{"formula": "tantalum rhodium antimonide Ta₉RhSb₂", "sg": "P3̄c1", "xc": "r2SCAN, intrinsic part, bands filled at 300 K", "spin Hall conductivity in r2SCAN [ħ/e S/cm]": -948, "spin Hall conductivity in r2SCAN with the spin along its own flow [ħ/e S/cm]": 222}
{"formula": "tantalum tungsten molybdenum nitride Ta₆WMo₅N₈", "sg": "Pmm2", "xc": "r2SCAN, intrinsic part, bands filled at 300 K", "spin Hall conductivity in r2SCAN [ħ/e S/cm]": -309, "spin Hall conductivity in r2SCAN with the spin along its own flow [ħ/e S/cm]": 446}
{"formula": "tantalum niobium oxide TaNb₂O₃", "sg": "P4/mmm", "xc": "r2SCAN, intrinsic part, bands filled at 300 K", "spin Hall conductivity in r2SCAN [ħ/e S/cm]": -90, "spin Hall conductivity in r2SCAN with the spin along its own flow [ħ/e S/cm]": 13}
{"formula": "PdPt2Te3", "sg": "P63/mmc", "xc": "r2SCAN, intrinsic part, bands filled at 300 K", "spin Hall conductivity in r2SCAN [ħ/e S/cm]": 169, "spin Hall conductivity in r2SCAN with the spin along its own flow [ħ/e S/cm]": 276}
{"formula": "tantalum molybdenum nitride Ta₃Mo₃N₄", "sg": "Cm", "xc": "r2SCAN, intrinsic part, bands filled at 300 K", "spin Hall conductivity in r2SCAN [ħ/e S/cm]": -42, "spin Hall conductivity in r2SCAN with the spin along its own flow [ħ/e S/cm]": 145}
{"formula": "strontium iridium antimonide Sr₂Ir₃Sb", "sg": "R3̄m", "xc": "r2SCAN, intrinsic part, bands filled at 300 K", "spin Hall conductivity in r2SCAN [ħ/e S/cm]": 262, "spin Hall conductivity in r2SCAN with the spin along its own flow [ħ/e S/cm]": 441}
{"formula": "WPt2", "sg": "Immm", "xc": "r2SCAN, intrinsic part, bands filled at 300 K", "spin Hall conductivity in r2SCAN [ħ/e S/cm]": 105, "spin Hall conductivity in r2SCAN with the spin along its own flow [ħ/e S/cm]": 110}
{"formula": "thallium bismuth gold telluride TlBi₂AuTe₄", "sg": "R3̄m", "xc": "r2SCAN, intrinsic part, bands filled at 300 K", "spin Hall conductivity in r2SCAN [ħ/e S/cm]": -7, "spin Hall conductivity in r2SCAN with the spin along its own flow [ħ/e S/cm]": 33}
{"formula": "intermetallic CdBi₄", "sg": "R3̄m", "xc": "r2SCAN, intrinsic part, bands filled at 300 K", "spin Hall conductivity in r2SCAN [ħ/e S/cm]": 773, "spin Hall conductivity in r2SCAN with the spin along its own flow [ħ/e S/cm]": 365}
{"formula": "pilsenite (Bi₄Te₃)", "xc": "r2SCAN, intrinsic part, bands filled at 300 K", "spin Hall conductivity in r2SCAN [ħ/e S/cm]": 552, "spin Hall conductivity in r2SCAN with the spin along its own flow [ħ/e S/cm]": 293}
{"formula": "PaGeSb", "sg": "P4/nmm", "xc": "r2SCAN, intrinsic part, bands filled at 300 K", "spin Hall conductivity in r2SCAN [ħ/e S/cm]": -250, "spin Hall conductivity in r2SCAN with the spin along its own flow [ħ/e S/cm]": 223}
{"formula": "lanthanum bismuth telluride La₂BiTe₃", "sg": "P4̄m2", "xc": "r2SCAN, intrinsic part, bands filled at 300 K", "spin Hall conductivity in r2SCAN [ħ/e S/cm]": -156, "spin Hall conductivity in r2SCAN with the spin along its own flow [ħ/e S/cm]": 261}
{"formula": "Pt2InBi", "sg": "P-6m2", "xc": "r2SCAN, intrinsic part, bands filled at 300 K", "spin Hall conductivity in r2SCAN [ħ/e S/cm]": 200, "spin Hall conductivity in r2SCAN with the spin along its own flow [ħ/e S/cm]": 89}
{"formula": "tantalum copper gallium carbide Ta₁₆CuGa₇C₄", "sg": "R3m", "xc": "r2SCAN, intrinsic part, bands filled at 300 K", "spin Hall conductivity in r2SCAN [ħ/e S/cm]": -1067, "spin Hall conductivity in r2SCAN with the spin along its own flow [ħ/e S/cm]": 87}
{"formula": "intermetallic Tl₂In", "sg": "P6₃/mmc", "xc": "r2SCAN, intrinsic part, bands filled at 300 K", "spin Hall conductivity in r2SCAN [ħ/e S/cm]": -749}
{"formula": "platinum scandium telluride PtScTe", "sg": "P4/nmm", "xc": "r2SCAN, intrinsic part, bands filled at 300 K", "spin Hall conductivity in r2SCAN [ħ/e S/cm]": 148, "spin Hall conductivity in r2SCAN with the spin along its own flow [ħ/e S/cm]": 75}
{"formula": "molybdenum osmium boride MoOs₄B₅", "sg": "P6̄m2", "xc": "r2SCAN, intrinsic part, bands filled at 300 K", "spin Hall conductivity in r2SCAN [ħ/e S/cm]": 198, "spin Hall conductivity in r2SCAN with the spin along its own flow [ħ/e S/cm]": 42}
{"formula": "tantalum zinc gallium carbide Ta₄ZnGaC", "sg": "F4̄3m", "xc": "r2SCAN, intrinsic part, bands filled at 300 K", "spin Hall conductivity in r2SCAN [ħ/e S/cm]": -760, "spin Hall conductivity in r2SCAN with the spin along its own flow [ħ/e S/cm]": 0}
{"formula": "BiScTe2", "sg": "R-3m", "xc": "r2SCAN, intrinsic part, bands filled at 300 K", "spin Hall conductivity in r2SCAN [ħ/e S/cm]": -23, "spin Hall conductivity in r2SCAN with the spin along its own flow [ħ/e S/cm]": 45}
{"formula": "intermetallic Tl₄PbBi₃", "sg": "Pmm2", "xc": "r2SCAN, intrinsic part, bands filled at 300 K", "spin Hall conductivity in r2SCAN [ħ/e S/cm]": 499, "spin Hall conductivity in r2SCAN with the spin along its own flow [ħ/e S/cm]": 129}
{"formula": "intermetallic Pd₄Au₃Pb", "sg": "P4/mmm", "xc": "r2SCAN, intrinsic part, bands filled at 300 K", "spin Hall conductivity in r2SCAN [ħ/e S/cm]": 286, "spin Hall conductivity in r2SCAN with the spin along its own flow [ħ/e S/cm]": 91}
{"formula": "BaPt5", "sg": "P6/mmm", "xc": "r2SCAN, intrinsic part, bands filled at 300 K", "spin Hall conductivity in r2SCAN [ħ/e S/cm]": 358, "spin Hall conductivity in r2SCAN with the spin along its own flow [ħ/e S/cm]": 191}
{"formula": "Ta₃Nb₆H₅O₇", "sg": "P4/mmm", "xc": "r2SCAN, intrinsic part, bands filled at 300 K", "spin Hall conductivity in r2SCAN [ħ/e S/cm]": -91, "spin Hall conductivity in r2SCAN with the spin along its own flow [ħ/e S/cm]": 31}
{"formula": "barium bismuth oxide BaBi₇O", "sg": "P3̄m1", "xc": "r2SCAN, intrinsic part, bands filled at 300 K", "spin Hall conductivity in r2SCAN [ħ/e S/cm]": 514, "spin Hall conductivity in r2SCAN with the spin along its own flow [ħ/e S/cm]": 266}